TiTe₂Se [P2₁/m, #11] by LDA => average volume per atom 23.7 Å^3/atom